Computed values

According to transition-state theory on optB88-vdW//r2SCAN+rVV10, the reaction C7H18NSi* + H2O → SiMe3(NEt2) + OH* at a full inhibitor layer of (diethylamino)trimethylsilane (bound by SiMe3(NEt2) → SiC7H18N* + ½ H2; 2.0 per nm²) on bare W(110) (1.48 nm² cell, gas at 10 Pa) (remark: r2SCAN+rVV10 missed its lab check on layers' densities and losses; the loss may only thin the layer) has a log₁₀ of the net reaction rate per surface site (s⁻¹) at 150 °C, side reactions ignored of -5.9, a log₁₀ of the net reaction rate per surface site (s⁻¹) at 250 °C, side reactions ignored of -4.4, a log₁₀ of the net reaction rate per surface site (s⁻¹) at 350 °C, side reactions ignored of -3.4 and a log₁₀ of the net reaction rate per surface site (s⁻¹) at 450 °C, side reactions ignored of -2.6.
At the transition-state theory on r2SCAN+rVV10 level, H2O adsorbed on a full inhibitor layer of octylphosphonic acid (bound by OctPO3H2 + OH* → PC8H17O3* + H* + H2O; 5.0 per nm²) on amorphous HfO2 with 6.7 OH/nm² (at a gas pressure of 10 Pa, in a 1.19 nm² simulation cell) (remark: this method missed its lab check on layers' densities and losses; one patch of a glass that a learned potential made) shows a log10 of the equilibrium site occupancy (fraction of sites) by the intact molecule at 250 °C, neglecting reactions of -9.8.